DFT results

crystal  space group  theory  remark  result  observed
RbLiMnTe$_{2}$  I-4m2  r2SCAN+rVV10  -  ρ 4.44 g/cm3; formation energy with respect to competing phases -25 meV/atom; crystal binding energy relative to isolated atoms 3.24 eV/atom  -
FeSb  Pbcm  DFT-r2SCAN  -  formation energy 0.1 eV/atom  FeSb (P63/mmc): formation enthalpy -10 kJ/mol
marcasite-type CoTe$_{2}$  -  DFT-r2SCAN  -  B$_{0}$ 75 GPa  -
PrZn$_{3}$MnN$_{4}$  Pm  DFT-r2SCAN  4f moments left out; the magnetic order is undecided  highest magnetic moment on any atom 3.64 μ_B; μ_0M_s 0.18 T; magnitude of the spin polarisation of the Fermi-level density of states 6 %  -
KAlSiSe$_{4}$  I222  DFT-HSE06  -  computed band gap E$_{g}$ 3.4 eV  -
CsFe$_{2}$O$_{4}$  P6$_{3}$22  r2SCAN+U  -  magnetic moment 0.0 Bohr magnetons per atom  -
B$_{3}$O$_{3}$N  Pmc2$_{1}$  DFT-r2SCAN  -  ρ 3.36 g/cm3; formation energy with respect to competing phases 124 meV/atom; crystal binding energy relative to isolated atoms 6.64 eV/atom  -
K$_{2}$SnTe$_{3}$  C2/m  DFT-r2SCAN  -  magnetic moment 0.0 Bohr magnetons per atom  -